Calculated properties

HSE06 run on orthorhombic ScTeCl [Cccm, orthorhombic] finished: theoretical lowest direct bandgap = 1.40 eV
r²SCAN run on cubic TiNaCs3O4 [P213, cubic] finished: volume = 24.4 Å³/atom